| formula | symmetry | case | method | remark | principal ⁷⁵As hyperfine value (smallest in size) [MHz] | principal ⁷⁵As hyperfine value (middle in size) [MHz] | principal ⁷⁵As hyperfine value (largest in size) [MHz] |
|---|---|---|---|---|---|---|---|
| zinc-blende gallium(III) arsenide | F-43m | defect pair of Si at the As position and Si at the As position, charge -1, spin 1/2, about C2v symmetry, nucleus: As with 4 Ga at 2.45 to 2.46 Å, 4.01 Å from the atom with the most spin, mean of 2 alike | HSE06 hybrid DFT | probably depends on the cell's size; rough, as it's sensitive to the k-mesh; the isotropic part lacks core polarization; in a test radical the isotropic part was over 25% off the all-electron value | 2.51 | -15.7 | -18.7 |